Computed values

Within PET-OMat-S (machine-learned potential), neutral interstitial bismuth (Bi_{i}) in Bi2CuY6 [P31m, trigonal] (27-atom cell, chemical potentials of the pure elements) (remark: doubtful) is found to have a defect formation energy of -0.26 eV. The neutral germanium vacancy (VGe) (site 4 of 13) in ordered Sn0.1875Ge0.8125 [Cm, monoclinic] (Ge-rich limit, 48-atom supercell) was studied in PBEsol (remark: doubtful: a reported test of magnetic order or of stability may not show what is said of it), where its defect formation energy equals -0.45 eV. A neutral nickel antisite on the yttrium site (NiY) in NiYO3 [R-3c, rhombohedral] (40-atom cell, chemical potentials of the pure elements) was studied in PBEsol (remark: doubtful: the cell's symmetry or starting geometry may have kept it from a lower structure), where its defect formation energy equals 8.72 eV. Within N12, a neutral carbon interstitial defect (C_{i}) in ZnScY2 [P4mm, tetragonal] (32-atom cell, chemical potentials of the pure elements) (remark: doubtful: it includes the strain energy of another functional's geometry) is found to have a defect formation energy of -0.61 eV. A neutral oxygen interstitial defect (O_{i}) in PtTi [P4/mmm, tetragonal] (Ti-rich limit, 32-atom supercell) was studied in PBEsol, where its defect formation energy equals -2.83 eV. Within PET-OMAD-S (machine-learned potential), the neutral platinum vacancy (VPt) (site 2 of 3) in Pt2RhMg3 [P-3m1, trigonal] (48-atom cell, chemical potentials of the pure elements) is found to have a defect formation energy of 1.53 eV. Within LDA, a neutral titanium antisite on the tungsten site (TiW) in W2Ti [Fd-3m, cubic] (Ti-rich limit, 24-atom supercell) (remark: doubtful: it includes the strain energy of another functional's geometry) is found to have a defect formation energy of 0.06 eV. The neutral cobalt vacancy (VCo) in AlGaNi2Co2Ti2 [P-4m2, tetragonal] (32-atom cell, chemical potentials of the pure elements) was studied in r²SCAN+rVV10 (remark: doubtful: it includes the strain energy of another functional's geometry), where its defect formation energy equals 0.99 eV. Within r2SCAN, a neutral Cu interstitial in InGaAl2Sb4 [Amm2] (32-atom cell, from the pure elements) is found to have a defect formation energy of 1.72 eV. Within r²SCAN+rVV10, a neutral nickel antisite on the titanium site (NiTi) in Ni3TiSi4 [Pm, monoclinic] (32-atom cell, chemical potentials of the pure elements) is found to have a defect formation energy of -0.15 eV. The neutral oxygen vacancy (VO) in CdBa2TeO6 [Fm-3m, cubic] (30-atom cell, chemical potentials of the pure elements) was studied in SevenNet-l3i5 (machine-learned potential), where its defect formation energy equals 2.95 eV. Within MACE-MPA-0 (machine-learned potential), the neutral zinc vacancy (VZn) in Zn2Sc2O5 [P-3m1, trigonal] (36-atom cell, chemical potentials of the pure elements) is found to have a defect formation energy of 2.48 eV. Neutral interstitial potassium (K_{i}) in Mo2FeKO8 [P-3m1, trigonal] (36-atom cell, chemical potentials of the pure elements) was studied in PBEsol, where its defect formation energy equals -2.62 eV. Within HSE06, a neutral O interstitial in TiCu2Ge [P4/mmm] (32-atom cell, from the pure elements) (remark: doubtful: it includes the strain energy of another functional's geometry) is found to have a defect formation energy of -3.05 eV. Within PET-MAD-S 1.6 (machine-learned potential), the neutral tellurium vacancy (VTe) (site 3 of 7) in Ge2Sb4STe7 [Cm, monoclinic] (42-atom cell, chemical potentials of the pure elements) (remark: doubtful: it includes the strain energy of another functional's geometry) is found to have a defect formation energy of 1.09 eV. Within AM05, a neutral indium antisite on the antimony site (InSb) (site 3 of 6) in Ga4In3AsSb6 [Cm, monoclinic] (42-atom cell, chemical potentials of the pure elements) (remark: doubtful: it includes the strain energy of another functional's geometry) is found to have a defect formation energy of 1.26 eV.